Simulation summary

r²SCAN + spin-orbit coupling predicts that electrons in Zn3V2O8 (Cmce, orthorhombic) has a Seebeck coefficient at 300 K (doping 1e+18 per cm³) of -740 μV/K, a Seebeck coefficient at 300 K (doping 1e+19 per cm³) of -542 μV/K, a Seebeck coefficient at 300 K (doping 1e+20 per cm³) of -343 μV/K and a Seebeck coefficient at 300 K (doping 1e+21 per cm³) of -145 μV/K.

HSE06 + spin-orbit coupling gives holes in ZnBeTe2 (Pmn21) a Seebeck coefficient at 300 K (doping 1e+18 per cm³) of 375 μV/K, a Seebeck coefficient at 300 K (doping 1e+19 per cm³) of 191 μV/K, a Seebeck coefficient at 300 K (doping 1e+20 per cm³) of 74 μV/K and a Seebeck coefficient at 300 K (doping 1e+21 per cm³) of 27 μV/K.

HSE06 gives holes in rock-salt PrN (Fm-3m, cubic) a Seebeck coefficient at 300 K (doping 1e+18 per cm³) of 541 μV/K, a Seebeck coefficient at 300 K (doping 1e+19 per cm³) of 347 μV/K, a Seebeck coefficient at 300 K (doping 1e+20 per cm³) of 180 μV/K and a Seebeck coefficient at 300 K (doping 1e+21 per cm³) of 74 μV/K.

HSE06 + spin-orbit coupling predicts that electrons in Tl4GeS4 (Cc) has a Seebeck coefficient at 300 K (doping 1e+18 per cm³) of -558 μV/K, a Seebeck coefficient at 300 K (doping 1e+19 per cm³) of -362 μV/K, a Seebeck coefficient at 300 K (doping 1e+20 per cm³) of -185 μV/K and a Seebeck coefficient at 300 K (doping 1e+21 per cm³) of -61 μV/K.

r²SCAN + spin-orbit coupling predicts that electrons in YCuS2 (P212121) has a Seebeck coefficient at 300 K (doping 1e+18 per cm³) of -436 μV/K, a Seebeck coefficient at 300 K (doping 1e+19 per cm³) of -244 μV/K, a Seebeck coefficient at 300 K (doping 1e+20 per cm³) of -92 μV/K and a Seebeck coefficient at 300 K (doping 1e+21 per cm³) of -53 μV/K.

r²SCAN + spin-orbit coupling gives electrons in In2GeTe4 (I-4, tetragonal) (remark: The undoped crystal's own electrons and holes change the coefficient by 10 μV/K or more up to 10¹⁸ per cm³ at 600 K and up to 10¹⁹ at 900 K, and the second set's often at heavier doping and lower temperature too. Those values hang on the gap, and on giving electrons and holes the same relaxation time. r2SCAN usually makes a gap too narrow. HSE06 gives these bands a gap of 0.99 eV) a Seebeck coefficient at 300 K (doping 1e+18 per cm³) of -545 μV/K, a Seebeck coefficient at 300 K (doping 1e+19 per cm³) of -350 μV/K, a Seebeck coefficient at 300 K (doping 1e+20 per cm³) of -180 μV/K and a Seebeck coefficient at 300 K (doping 1e+21 per cm³) of -65 μV/K.

HSE06 + spin-orbit coupling gives electrons in MoO2Cl2·H2O (Pmn21, orthorhombic) a Seebeck coefficient at 300 K (doping 1e+18 per cm³) of -744 μV/K, a Seebeck coefficient at 300 K (doping 1e+19 per cm³) of -546 μV/K, a Seebeck coefficient at 300 K (doping 1e+20 per cm³) of -347 μV/K and a Seebeck coefficient at 300 K (doping 1e+21 per cm³) of -145 μV/K.

HSE06 + spin-orbit coupling predicts that electrons in BeZnGe2As4 (I-42m, tetragonal) has a Seebeck coefficient at 300 K (doping 1e+18 per cm³) of -298 μV/K, a Seebeck coefficient at 300 K (doping 1e+19 per cm³) of -124 μV/K and a Seebeck coefficient at 300 K (doping 1e+20 per cm³) of -39 μV/K.

HSE06 + spin-orbit coupling gives electrons in LaTiSbO6 (P312, trigonal) a Seebeck coefficient at 300 K (doping 1e+18 per cm³) of -503 μV/K, a Seebeck coefficient at 300 K (doping 1e+19 per cm³) of -308 μV/K, a Seebeck coefficient at 300 K (doping 1e+20 per cm³) of -134 μV/K and a Seebeck coefficient at 300 K (doping 1e+21 per cm³) of -39 μV/K.

r²SCAN + spin-orbit coupling predicts that electrons in mazorite (Ba3(PO4)2) has a Seebeck coefficient at 300 K (doping 1e+18 per cm³) of -624 μV/K, a Seebeck coefficient at 300 K (doping 1e+19 per cm³) of -426 μV/K, a Seebeck coefficient at 300 K (doping 1e+20 per cm³) of -230 μV/K and a Seebeck coefficient at 300 K (doping 1e+21 per cm³) of -73 μV/K.

HSE06 + spin-orbit coupling gives electrons in MgHgTe2 (I-42d, tetragonal) a Seebeck coefficient at 300 K (doping 1e+18 per cm³) of -230 μV/K, a Seebeck coefficient at 300 K (doping 1e+19 per cm³) of -81 μV/K and a Seebeck coefficient at 300 K (doping 1e+20 per cm³) of -22 μV/K.

r²SCAN + spin-orbit coupling predicts that electrons in V2O5 (C2/m) has a Seebeck coefficient at 300 K (doping 1e+18 per cm³) of -648 μV/K, a Seebeck coefficient at 300 K (doping 1e+19 per cm³) of -451 μV/K, a Seebeck coefficient at 300 K (doping 1e+20 per cm³) of -258 μV/K and a Seebeck coefficient at 300 K (doping 1e+21 per cm³) of -99 μV/K.

r²SCAN + spin-orbit coupling predicts that electrons in alpha-Li3BN2 has a Seebeck coefficient at 300 K (doping 1e+18 per cm³) of -557 μV/K, a Seebeck coefficient at 300 K (doping 1e+19 per cm³) of -360 μV/K, a Seebeck coefficient at 300 K (doping 1e+20 per cm³) of -173 μV/K and a Seebeck coefficient at 300 K (doping 1e+21 per cm³) of -48 μV/K.

HSE06 + spin-orbit coupling gives holes in SrAg6F8 (R-3) (remark: The holes are so heavy that they may hop rather than move in bands, which the calculation assumes) a Seebeck coefficient at 300 K (doping 1e+18 per cm³) of 779 μV/K, a Seebeck coefficient at 300 K (doping 1e+19 per cm³) of 580 μV/K, a Seebeck coefficient at 300 K (doping 1e+20 per cm³) of 382 μV/K and a Seebeck coefficient at 300 K (doping 1e+21 per cm³) of 188 μV/K.

r²SCAN + spin-orbit coupling predicts that holes in Ba2InO3Br (P4/nmm, tetragonal) has a Seebeck coefficient at 300 K (doping 1e+18 per cm³) of 551 μV/K, a Seebeck coefficient at 300 K (doping 1e+19 per cm³) of 352 μV/K, a Seebeck coefficient at 300 K (doping 1e+20 per cm³) of 156 μV/K and a Seebeck coefficient at 300 K (doping 1e+21 per cm³) of 29 μV/K.

r²SCAN + spin-orbit coupling gives electrons in BaSrAs6 (Cm, monoclinic) (remark: The undoped crystal's own electrons and holes change the coefficient by 10 μV/K or more up to 10²⁰ per cm³ at 300 K, up to 10²⁰ at 600 K and up to 10²⁰ at 900 K, and the second set's often at heavier doping and lower temperature too. Those values, of which some even have their sign reversed, hang on the overlap, and on giving electrons and holes the same relaxation time. r2SCAN can close a real gap. HSE06 gives these bands a gap of 0.03 eV) a Seebeck coefficient at 300 K (doping 1e+18 per cm³) of 12 μV/K, a Seebeck coefficient at 300 K (doping 1e+19 per cm³) of 10 μV/K, a Seebeck coefficient at 300 K (doping 1e+20 per cm³) of -14 μV/K and a Seebeck coefficient at 300 K (doping 1e+21 per cm³) of -40 μV/K.

HSE06 + spin-orbit coupling gives holes in B6P (R-3m) a Seebeck coefficient at 300 K (doping 1e+18 per cm³) of 432 μV/K, a Seebeck coefficient at 300 K (doping 1e+19 per cm³) of 239 μV/K, a Seebeck coefficient at 300 K (doping 1e+20 per cm³) of 95 μV/K and a Seebeck coefficient at 300 K (doping 1e+21 per cm³) of 79 μV/K.

HSE06 + spin-orbit coupling gives holes in Ge3TeSe2 (P21/m, monoclinic) a Seebeck coefficient at 300 K (doping 1e+18 per cm³) of 479 μV/K, a Seebeck coefficient at 300 K (doping 1e+19 per cm³) of 283 μV/K and a Seebeck coefficient at 300 K (doping 1e+20 per cm³) of 99 μV/K.

r²SCAN + spin-orbit coupling predicts that electrons in Bi6TiO8(PO4)2 (C2, monoclinic) has a Seebeck coefficient at 300 K (doping 1e+18 per cm³) of -690 μV/K, a Seebeck coefficient at 300 K (doping 1e+19 per cm³) of -492 μV/K, a Seebeck coefficient at 300 K (doping 1e+20 per cm³) of -293 μV/K and a Seebeck coefficient at 300 K (doping 1e+21 per cm³) of -96 μV/K.

HSE06 + spin-orbit coupling gives holes in KLiBeF4 (P63, hexagonal) (remark: The holes are so heavy that they may hop rather than move in bands, which the calculation assumes) a Seebeck coefficient at 300 K (doping 1e+18 per cm³) of 824 μV/K, a Seebeck coefficient at 300 K (doping 1e+19 per cm³) of 625 μV/K, a Seebeck coefficient at 300 K (doping 1e+20 per cm³) of 427 μV/K and a Seebeck coefficient at 300 K (doping 1e+21 per cm³) of 229 μV/K.

r²SCAN + spin-orbit coupling predicts that electrons in KIn3Cr2O8(OH)6 (R-3m, rhombohedral) (remark: The electrons are so heavy that they may hop rather than move in bands, which the calculation assumes) has a Seebeck coefficient at 300 K (doping 1e+18 per cm³) of -767 μV/K, a Seebeck coefficient at 300 K (doping 1e+19 per cm³) of -569 μV/K, a Seebeck coefficient at 300 K (doping 1e+20 per cm³) of -370 μV/K and a Seebeck coefficient at 300 K (doping 1e+21 per cm³) of -171 μV/K.

r²SCAN + spin-orbit coupling predicts that electrons in TiGe2O6 (C2/c) has a Seebeck coefficient at 300 K (doping 1e+18 per cm³) of -659 μV/K, a Seebeck coefficient at 300 K (doping 1e+19 per cm³) of -461 μV/K, a Seebeck coefficient at 300 K (doping 1e+20 per cm³) of -268 μV/K and a Seebeck coefficient at 300 K (doping 1e+21 per cm³) of -114 μV/K.

HSE06 + spin-orbit coupling gives holes in CuH (P63mc) a Seebeck coefficient at 300 K (doping 1e+18 per cm³) of 521 μV/K, a Seebeck coefficient at 300 K (doping 1e+19 per cm³) of 327 μV/K, a Seebeck coefficient at 300 K (doping 1e+20 per cm³) of 159 μV/K and a Seebeck coefficient at 300 K (doping 1e+21 per cm³) of 54 μV/K.

r²SCAN + spin-orbit coupling gives electrons in InAlS2 (C2/c) (remark: The undoped crystal's own electrons and holes change the coefficient by 10 μV/K or more up to 10¹⁸ per cm³ at 900 K, and the second set's often at heavier doping and lower temperature too. Those values hang on the gap, and on giving electrons and holes the same relaxation time. r2SCAN usually makes a gap too narrow. HSE06 gives these bands a gap of 0.92 eV) a Seebeck coefficient at 300 K (doping 1e+18 per cm³) of -330 μV/K, a Seebeck coefficient at 300 K (doping 1e+19 per cm³) of -150 μV/K and a Seebeck coefficient at 300 K (doping 1e+20 per cm³) of -45 μV/K.